Simulation summary

compound; symmetry; system; theory; remark; resistivity at 300 K [μΩ cm]; lab value
tetragonal ScCuAg; I4mm, #107; -; DFT-PBEsol; -; 10.7; -
NbNiGe; P63mc; on the lattice of ZrNiGe; DFT-PBEsol; -; 119.2; -
TaVCSi; P-3m1; -; DFT (r2SCAN); -; 22.5; -
RuAgZn2; P4/mmm; on the lattice of RuCuZn2; DFT-PBEsol; -; 4.5; -
NiGe2; Pnnm; -; DFT (r2SCAN); -; 15.7; -
orthorhombic TaV2W2Mo; Amm2, #38; -; DFT (r2SCAN); -; 10.2; -
Nb3W2Mo4; P-3m1; -; DFT (r2SCAN); -; 5.3; -
orthorhombic HfZr3C2N2; Pmmm, #47; -; DFT-PBEsol; -; 13.3; -
trigonal Zr6CN5; P-31m, #162; -; DFT (r2SCAN); -; 27.1; -
face-centered cubic iridium; -; +1.6% strain along the [110] axis, no transverse cell relaxation; DFT-PBEsol; -; 4.7; unstrained Ir (fcc, Fm-3m): resistivity 4.7 μΩ cm (298 K)
D022 MoNi3; -; -; DFT (r2SCAN); -; 19.6; -
orthorhombic V3Al; Cmmm, #65; -; DFT-PBEsol; -; 35.7; -
rhombohedral BaZnNiGa; R3m, #160; -; DFT (r2SCAN); -; 33.7; -
PdNiSn4; P4/mmm; on the lattice of PdAuSn4; DFT (r2SCAN); -; 19.5; -
rhombohedral Zr2In2N; R-3m, #166; -; DFT-PBEsol; -; 28.6; -
NiCu3; I4/mmm; -; DFT-PBEsol; -; 2.3; Cu0.75Ni0.25 (alloy, Fm-3m): resistivity 30.6 μΩ cm (polycrystal, 293 K, annealed, nominal composition)
cubic Hf3Rh; Fm-3m, #225; -; DFT (r2SCAN); doubtful: two programs disagree under PBEsol; 45.5; -
hexagonal Mo2BGe; P6_3/mmc, #194; -; DFT (r2SCAN); -; 30.4; -
ScTaB4; Immm; -; DFT (r2SCAN); -; 7.0; -
cubic ZrCuPdAl; F-43m, #216; cell parameters taken from ZrIrPdAl; DFT-PBEsol; -; 51.5; -
tetragonal MgSc2In; P4/mmm, #123; -; DFT (r2SCAN); -; 24.2; -
rhombohedral Nb2V3Al; R-3m, #166; -; DFT (r2SCAN); doubtful; 110.8; -
TaNiRhZn; I-4m2; -; DFT-PBEsol; doubtful; 45.7; -
CaScGe2; Amm2; -; DFT (r2SCAN); -; 49.7; -
hexagonal molybdenum monoarsenide (MoAs); P-6m2, #187; -3% strain along the [0001] axis, no transverse cell relaxation; DFT (r2SCAN); -; 12.8; -
cubic Li2AuIn; F-43m, #216; -; DFT (r2SCAN); -; 9.2; -
ZrNbMoRu; F-43m; -; DFT-PBEsol; -; 16.2; -
9R copper; -; -; DFT (r2SCAN); -; 1.9; Cu (phase not stated): resistivity 1.71 μΩ cm (monofilament wire)
tetragonal MgZr2Rh; P4mm, #99; -; DFT (r2SCAN); -; 19.2; -
rhombohedral Mg4PdAg2; R-3m, #166; -; DFT (r2SCAN); -; 7.4; -
rhombohedral MgSc2O; R3m, #160; -; DFT-PBEsol; -; 39.1; -
L12 NbZn3; Pm-3m, #221; -; DFT-PBEsol; -; 10.8; -